{"compound": "ZnV3O8", "space_group": "Iba2", "system": "neutral Zn vacancy, Zn-rich", "method": "r²SCAN+U", "defect formation energy [eV]": 3.8}
{"compound": "V2MoO8", "space_group": "Cmm2", "system": "neutral Mo vacancy, Mo-rich", "method": "r²SCAN+rVV10", "remark": "Another defect let the crystal relax to a form that is 2 meV per atom lower, so the crystal is unstable at 0 K", "defect formation energy [eV]": 11.4}
{"compound": "zirconium aluminum carbide ZrAl₈C₇", "space_group": "R3̄m", "system": "Vac_C⁰, Wyckoff position 6c at (0, 0, 0.22), C-rich limit", "method": "r2SCAN", "defect formation energy [eV]": 1.0}
{"compound": "zirconium zinc nitride Zr₄Zn₂N", "space_group": "Fd3̄m", "system": "Vac_Zr⁰, Wyckoff position 16c at (0, 0, 0), Zr-rich limit", "method": "r2SCAN", "defect formation energy [eV]": 1.5}
{"compound": "SrGa2S4", "space_group": "Cccm", "system": "neutral Sr vacancy, Sr-rich", "method": "r2SCAN", "defect formation energy [eV]": 8.2}
{"compound": "In(TeO₃)F", "space_group": "P2₁/c", "system": "Vac_Te⁰, Te-rich", "method": "r²SCAN+rVV10", "defect formation energy [eV]": 7.0}
{"compound": "AgCrF7", "space_group": "Pnma", "system": "neutral F vacancy, site 4c at 0.11 0.25 0.64, F-rich", "method": "r2SCAN", "defect formation energy [eV]": 1.3}
{"compound": "strontium nickel rhodium oxide Sr₃NiRhO₆", "space_group": "R3̄c", "system": "Vac_O⁰, O-rich", "method": "r²SCAN+U", "defect formation energy [eV]": 3.0}